compound & case & theory & remark & result \\
\hline
Si0.5Ge0.5(100)-(2×1), with one H on each dimer atom & etch step (*Ge)(*Si)SiF2 + HF(g) + H2O(g) → (*Si)SiF3 + *GeH + H2O(g) (HF breaking the Si-Ge back bond, with H2O as the proton's relay; once the site has reacted with 1 HF), at a site where one Si atom starts bonded to F at 1.60, F at 1.60, Si at 2.35, Ge at 2.38 Å, 1.22 nm² cell & transition-state theory on ωB97M-V//r2SCAN+rVV10 & r2SCAN+rVV10 missed its lab check on barriers; a lower path may exist; one random arrangement of the alloy & log10 of the surface reaction rate constant in s⁻¹ at 25 °C, from the adsorbed state -9.8; log10 of the surface reaction rate constant in s⁻¹ at 250 °C, from the adsorbed state -0.9; log10 of the surface reaction rate constant in s⁻¹ at 600 °C, from the adsorbed state 3.8 \\
Si(nPr)Cl3 adsorbed on amorphous SiO2 with 4.1 OH per nm² & coverage 0.69 per nm², intact & ωB97M-V//r2SCAN+rVV10 & the same calculation in r2SCAN+rVV10 missed its lab check; one small patch, and a learned potential made the glass; the surface is metastable, as it has a lower form & ΔE_ads (negative means binding) -0.89 eV \\
amorphous In2O3 & O atom (neighbours In at 2.06 Å (which has 4 O), In at 2.21 Å (4 O), In at 2.24 Å (5 O); 2.84 Å from the defect) at an O vacancy (charge 0; the missing O was bonded to 3 In; nearest metals In at 1.7 Å, In at 2.0 Å, In at 2.6 Å, In at 3.8 Å and In at 3.8 Å), 1 eV broadening, energy scale calibrated to ZnO's measured peak & r2SCAN with half a core hole & such values missed their lab check; a learned potential made the glass; it may ionize in a larger cell & 5th peak energy in O K-XANES (of 5 peaks) 546.5 eV \\
gaseous MoCl & name: molybdenum monochloride & PBE0-D3(BJ)//ωB97X-D3(BJ) & not checked against measurements; a ground state's spin is unsure & adiabatic electron affinity 1.14 eV; vertical detachment energy of the anion 1.35 eV \\
electron-impact fragmentation of AlH(SH) gas into the positive ion AlH⁺ and the negative ion SH⁻ & - & PBE0-D3(BJ)//ωB97X-D3(BJ) & not checked against measurements & Eth (thermochemical, 0 K) 8.71 eV \\
chlorine substituting for oxygen in amorphous indium gallium zinc oxide (In:Ga:Zn = 1:1:2) & at an O site originally bonded to Zn at 1.97 Å, Zn at 2.07 Å, In at 2.13 Å, In at 2.29 Å, Fermi level at the conduction band minimum, against ½Cl2 and ½O2 & HSE06 (relaxed in HSE06) & a learned potential made the glass; not checked against measurements; one site in one model; includes a lasting rearrangement of the glass & charged-state formation energy (q = -1) 4.20 eV \\
amorphous InGaZnO4 (cooled at 270 K/ps) & O atom (neighbours Zn at 2.00 Å (which has 4 O), In at 2.04 Å (5 O), Ga at 2.04 Å (5 O), In at 2.33 Å (5 O); 2.92 Å from the defect) at an O vacancy (charge 0; the missing O was bonded to 2 In and 2 Zn; nearest metals Zn at 1.7 Å, In at 1.9 Å, In at 2.1 Å, Zn at 2.6 Å and Zn at 3.2 Å), 1 eV broadening, energy scale calibrated to ZnO's measured peak & LAK with a full core hole on r2SCAN geometries & such values missed their lab check; a learned potential made the glass & oxygen K-edge photoabsorption onset (defined by σ reaching 0.25 Mb) 530.87 eV; O K-edge XAS centroid (528–548 eV) 538.85 eV; E_peak (O K-edge XAS, peak 1 of 4) 533.8 eV; photon energy of O K-edge absorption peak 2 of 4 535.1 eV; O K-edge XAS peak energy E_peak (3rd of 4) 540.7 eV; 4th peak energy in O K-XANES (of 4 peaks) 545.9 eV \\
α-GaN & Se substituting for N, charge +1, atom: Ga with 3 N at 1.91 Å and 1 Se at 2.32 Å, 2.3 Å from the defect & PBEsol ΔSCF on r2SCAN geometries & such values missed their lab check, which had only other elements & ΔBE(Ga 2p) vs. defect-free bulk 0.67 eV \\
monoclinic Ga2O3 & Hf substituting for Ga, octahedral Ga site, charge +1, no free-carrier scattering, 1e20 defects/cm³, averaged over directions & r2SCAN + T-matrix and Boltzmann transport & this method missed its lab check on dopants that give free carriers; the defect's scattering is probably a little low & κL at 200 K 22.2 W/mK; κL at 400 K 11.1 W/mK; κL at 600 K 7.58 W/mK \\
a-InGaZnO (In:Ga:Zn = 10:1:1) & In atom (bonded to 5 O; 2.26 Å from the defect) at an O vacancy holding one H (charge -1; as H on metal; the missing O was bonded to 3 In and 1 Zn; nearest metals In at 1.7 Å, In at 2.0 Å, In at 2.3 Å, In at 3.5 Å and In at 3.9 Å) & r²SCAN & such values missed their lab check, which had only other elements; a learned potential made the glass; it may ionize in a larger cell; metals trap two of the electrons, and in HSE06 such forms are almost never as stable as charge +1 & C_Q (e²qQ/h) of ¹¹⁵In 295 MHz; EFG asymmetry parameter η 0.29 \\
H-covered Si(111) with one adatom bound to each topmost Si & etch step (*Si)Ge(OH)3 + HCl(g) → *SiH + GeCl(OH)3(g) (HCl breaking the last Ge-Si back bond), 1.15 nm² cell & HSE06-D3(BJ)//r2SCAN+rVV10 & its k-points omit Γ, so the gap may be too wide & lowest unoccupied eigenvalue of the reacted slab, referenced to the vacuum level, with no gas-phase products present -3.42 eV \\
unsupported (210) nanosheet comprising 8 cationic layers of antipolar Pbca-Hf0.5Zr0.5O2 & indexed on a 10.0 × 5.2 × 5.1 Å cell, Hf and Zr in alternate planes, bare & one-shot HSE06 on r2SCAN+rVV10 orbitals and geometries & not checked against measurements; the k-mesh can miss a band edge & ionization potential (IP) at the face with the higher vacuum level 6.64 eV; depth of the valence band maximum below the lower of the two surface vacuum levels 6.53 eV; higher-vacuum-level-side electron affinity 1.45 eV; EEA on the low-vacuum-level side of the slab 1.34 eV; theoretical band gap Eg (counting any surface states) 5.19 eV \\